Simulation summary

| formula | case | theory | remark | log10 of the uptake rate on W(110) over that on AlN (150 °C) |
|---|---|---|---|---|
| bare W(110) compared with AlN(0001) terminated on its top Al atoms by NH2 (three sites in four) and NH3 (one site in four) | initial uptake of tetrakis(dimethylamido)hafnium after the inhibitor trimethoxy(propyl)silane (100 Pa; a layer with a one-molecule gap in each cell wherever it stays), precursor pressure at the surface 10 Pa | transition-state theory on rev-vdW-DF2//r2SCAN+rVV10 (no better than guessing on published processes) | this method missed its lab check on sticking probabilities; first steps on ideal surfaces, not a film's selectivity; this approach missed its lab check on selectivity | 11.4 |